First-principles data

r2SCAN ΔSCF on r2SCAN+rVV10 geometries gives a Sn atom (in C6H18N3Sn; bonded to 3 N, and to O of the surface) of the adsorbed product of the step O-H* + Sn(NMe2)4 → O-Sn(NMe2)3* + HNMe2 on amorphous SiO2 with 4.1 OH groups/nm² (adsorption density 0.69 nm⁻²) (remark: not checked against measurements; one small patch, and a learned potential made the glass; the surface is metastable, as it has a lower form; the product may have lower forms) a Sn 3d5/2 core-level binding-energy shift relative to Sn with 4 N neighbours in gaseous TDMASn of 1.14 eV, an initial-state part of the Sn 3d5/2 shift (relative to Sn bonded to 4 N in gaseous Sn(NMe2)4) of 1.61 eV and a final-state (screening) part of the Sn 3d5/2 shift (relative to Sn bonded to 4 N in gaseous Sn(NMe2)4) of -0.47 eV.

r2SCAN ΔSCF on r2SCAN+rVV10 geometries gives a Sn atom (in C6H18N3Sn; bonded to 3 N, and to 2 Al of the surface) of reacted Sn(NMe2)4 (split into C6H18N3Sn (on Al) and C2H6N (on Al)) on uncovered (111) face of aluminum (adsorption density 0.91 nm⁻²) (remark: not checked against measurements; other products may be lower) a core-level Sn 3d5/2 binding-energy shift (relative to Sn bonded to 4 N in gaseous Sn(NMe2)4, after adding the adsorbate-free surface's work function) of -2.40 eV, an initial-state part of the Sn 3d5/2 shift (relative to Sn bonded to 4 N in gaseous Sn(NMe2)4, after adding the adsorbate-free surface's work function) of 0.45 eV and a final-state (screening) part of the Sn 3d5/2 shift (relative to Sn bonded to 4 N in gaseous Sn(NMe2)4, after adding the adsorbate-free surface's work function) of -2.85 eV.

HSE06 ΔSCF on r2SCAN+rVV10 geometries predicts that a Sn atom (in C3H9O3Sn; bonded to 3 O, and to 2 O of the surface) of the adsorbed product of the step O-H* + Sn(OMe)4 → O-Sn(OMe)3* + MeOH on ZnO(0001) (wurtzite, hydroxylated, 5.6 bridging OH/nm²) (adsorption density 0.92 nm⁻²) (remark: not checked against measurements; the slab has an unscreened polarization field; the product may have lower forms) has a core-level Sn 3d5/2 binding-energy shift (relative to Sn bonded to 4 O in gaseous Sn(OMe)4) of -3.17 eV.

HSE06 ΔSCF on r2SCAN+rVV10 geometries gives a Sn atom (in C6H18N3Sn; bonded to 3 N, and to F of the surface) of reacted Sn(NMe2)4 (split into C6H18FN3Sn (with F from the slab, with no bond to the surface) and C2H6N (on Si)) on fluorine-passivated Si(100)-2×1 surface with a single F on every dimer atom (adsorption density 0.85 nm⁻²) (remark: not checked against measurements; other products may be lower) a Sn 3d5/2 core-level binding-energy shift relative to Sn with 4 N neighbours in gaseous TDMASn of 1.11 eV.

r2SCAN ΔSCF on r2SCAN+rVV10 geometries predicts that a surface Sn atom (bonded to 5 O, and to O of the adsorbate; 1.9 Å below the adsorbate-free surface's top heavy atom) beside reacted MoO2Cl2 (turned into Cl2FMoO2 (with F from the slab, on F and Sn)) on fluorinated rutile SnO2(110), with 4.7 terminal F and 4.7 bridging F per nm² (coverage 0.78 per nm²) (remark: its lab check passed, but had no case like this; other products may be lower) has an EB(Sn 3d5/2) − EB(substrate Sn 3d5/2) of -0.24 eV, an initial-state component of the Sn 3d5/2 binding energy shift with respect to the substrate line of -0.29 eV and a final-state component of the Sn 3d5/2 CLS (referenced to the substrate line) of 0.05 eV.

r2SCAN ΔSCF on r2SCAN+rVV10 geometries predicts that a Sn atom (in C4H13N2OSn; bonded to O and 2 N, and to 3 O of the surface) of the adsorbed product of the step O-Sn(NMe2)3* + H2O → O-Sn(NMe2)2(OH)* + HNMe2 (earlier: Sn(NMe2)4 binds at O-H and loses NMe2 as HNMe2) on amorphous InGaZnO4 with 6.9 OH groups/nm² (adsorption density 0.86 nm⁻²) (remark: not checked against measurements; one small patch, and a learned potential made the glass; the surface is metastable, as it has a lower form; the product may have lower forms) has a Sn 3d5/2 core-level binding-energy shift relative to Sn with 4 N neighbours in gaseous TDMASn of -0.70 eV, an initial-state part of the Sn 3d5/2 shift (relative to Sn bonded to 4 N in gaseous Sn(NMe2)4) of 0.10 eV and a final-state (screening) part of the Sn 3d5/2 shift (relative to Sn bonded to 4 N in gaseous Sn(NMe2)4) of -0.80 eV.